DFT results

| crystal | symmetry | case | method | remark | distance from the Cr atom to its nearest neighbour, P (charge +2) [Å] | distance from the Cr atom to its nearest neighbour, P (charge +1) [Å] | distance from the Cr atom to its nearest neighbour, P (charge 0) [Å] |
|---|---|---|---|---|---|---|---|
| ordered In$_{0.25}$Al$_{0.75}$P | P$\bar{4}$3m | chromium in an interstitial position, an ordered alloy | DD-RSH-CAM | this charge state isn't settled | 2.39 | 2.50 | 2.49 |